2H-MoS2, complex of substitutional C on the S site and substitutional Cl on the S site (CS–ClS), 2H polytype, at the measured lattice, charge +1, atom: Mo with 1 C at 2.01 Å, 4 S at 2.40 to 2.41 Å and 1 Cl at 2.52 Å, 2.0 Å from the defect | r2SCAN | Bader charge of Mo (ground state): 1.33 e | change in the Bader charge of Mo (from the perfect crystal): 0.07 e
Ni3Al (Pm-3m), Br trapped at a vacancy of Al, Br next to 12 Ni | PBEsol on rescaled r2SCAN geometries (remark: not checked against measurements; run without spin, though r2SCAN would give the crystal moments; the small cell strains the interstitial, raising its energy) | binding energy of interstitial Br to the vacancy (positive if they attract, without zero-point energy): 5.34 eV | binding energy of interstitial Br to the vacancy (positive if they attract, with zero-point energy from r2SCAN): 5.38 eV
amorphous In-Ga-Zn oxide (In:Ga:Zn = 5:1:6), O atom (bonded to 3 In and 1 Zn; 3.94 Å from the defect) at an O vacancy with one H 2.4 Å away (charge -1; as H on metal; the missing O was bonded to 1 In and 2 Zn; the metals nearest to the vacant site are Zn at 1.5 Å, Zn at 1.6 Å, In at 2.4 Å, Zn at 2.8 Å and Zn at 2.9 Å) | r2SCAN (remark: such values missed their lab check; a learned potential made the glass; it may ionize in a larger cell; metals trap two of the electrons, and in HSE06 such forms are almost never as stable as charge +1) | quadrupole coupling C_Q of ¹⁷O: 2.52 MHz | field-gradient asymmetry η: 0.46
Si–Si oxidation reaction between the ClO⁻ anion and the SiF3–SiH3 molecular cluster model of silicon in water, stepwise oxidative pathway, 1 M etchant, 3 added explicit waters | PBE0-D3(BJ)/SMD//B3LYP-D4 (remark: this method missed its lab check) | Gibbs energy of the reactant complex relative to the separated reactants (25 °C): 42.1 kJ/mol | Gibbs energy of the intermediate relative to the separated reactants (adduct, 25 °C): -19.7 kJ/mol | Gibbs energy of the second transition state relative to the separated reactants (2 Si-O bonds form, Si-Si breaks, O-Cl breaks and 2 H transfers, 25 °C): 37.6 kJ/mol | Gibbs energy of the product complex relative to the separated reactants (25 °C): -482.2 kJ/mol
Ni(EtCp)2 adsorbed on Al/Ni-terminated NiAl(110) precovered with 7.3 CH3 per nm², surface cell area 1.64 nm² | RPBE//rev-vdW-DF2 (remark: the same calculation in rev-vdW-DF2 missed its lab check on clean surfaces) | adsorption energy (negative if bound): 0.57 eV | change in adsorption energy from the clean surface (positive if weaker): 0.39 eV
bare Ru(0001), band of the C-H stretch of CH bonded to two C and Ru (the higher in wavenumber of 2 such; one mode per cell) at the reacting site after the step Cu(acac)2 → Cu(acac)* + acac*, 1.0 nm² cell | r2SCAN+rVV10 (remark: such values missed their lab check in r2SCAN+rVV10; the product may have lower forms) | harmonic wavenumber: 3151 cm-1 | anharmonic wavenumber (Morse estimate): 3022 cm-1 | harmonic wavenumber with D in place of H: 2321 cm-1
reaction Mo(CH2CHCH2)Cp(CO)2* → Mo(CH2CHCH2)(CO)2* + (Cp)* on Mo(111) | RPBE//rev-vdW-DF2 (remark: this method puts whole depositions too far uphill) | reaction energy (each species adsorbed separately): -1.16 eV
wurtzite AlN (P63mc), B on Al's site next to Sc on Al's site, charge -1, spin 1/2, about C1 symmetry, nucleus: Al with 4 N at 1.88 to 1.90 Å, 5.31 Å from the atom with the most spin | r2SCAN on HSE06 geometries (remark: the sign means little, as η is near 1) | quadrupole coupling eQVzz/h of ²⁷Al: 2.06 MHz
Ta self-diffusion along the Σ11 (332)[1-10] symmetric tilt grain boundary in bcc Ta | r2SCAN (remark: this method missed its lab check) | migration barrier of the Ta vacancy (along [1-10]): 1.13 eV | migration barrier of the Ta vacancy (along [11-3]): 0.52 eV | migration barrier of the Ta self-interstitial (along [1-10]): 0.79 eV | migration barrier of the Ta self-interstitial (along [11-3]): 0.79 eV
ZB GaAs, complex of antisite As on the Ga sublattice and substitutional N on the As site (AsGa–NAs), charge 0, C3v symmetry, local vibrational mode: the 2nd highest of 2 | r2SCAN (remark: may lie within the host's longitudinal optical band) | harmonic wavenumber: 294 cm-1 | harmonic wavenumber (64-site cell, one k-point): 302 cm-1 | harmonic wavenumber (¹⁵N in place of ¹⁴N at the defect's N): 292 cm-1
amorphous SiO2 surface with 1.4 free OH/nm², etch step (*O)2Si(OH)2 + H2O(g) + H2O(g) → (*O)Si(OH)3 + *OH + H2O(g) (H2O breaking the Si-O back bond, with a second H2O as the proton's relay; once the site has reacted with 1 H2O), initial d(Si-O) = 1.61, 1.62, 1.63, 1.63 Å at the reacting Si, 1.63 Å bond broken, cell area 1.45 nm² | r2SCAN+rVV10 (remark: one patch of a glass that a learned potential made; one site of one small amorphous model; the surface is metastable, as it has a lower form) | highest occupied level of the slab (before the step, relative to vacuum): -7.64 eV | lowest unoccupied level of the slab (before the step, relative to vacuum): -1.88 eV | highest occupied level of the slab (after the step, with any gaseous product gone, relative to vacuum): -8.17 eV | lowest unoccupied level of the slab (after the step, with any gaseous product gone, relative to vacuum): -2.38 eV
InGaZnO4 (P2/m), Re on Ga's site, Ga and Zn ordered in rows, charge +2, spin 1, about Cs symmetry, nucleus: In with 6 O at 2.13 to 2.25 Å, 3.69 Å from the atom with the most spin, mean of 2 alike | DD-PBE0 on HSE06 geometries (remark: the isotropic part lacks core polarization) | isotropic ¹¹⁵In hyperfine coupling a: 28.8 MHz | axial ¹¹⁵In hyperfine coupling b (A∥ = a + 2b): 2.07 MHz